Simulation summary

GaSr<sub>2</sub>O<sub>4</sub> in #139, at the lattice parameters of Sr<sub>2</sub>AlO<sub>4</sub> by rMS-RPBEl -> calculated E<sub>gap</sub> 0.00 eV
HfSnS2Se2 in P-1 by rVV10 -> N(E) within ~0.4 eV of E<sub>F</sub> 0.254 states/eV per atom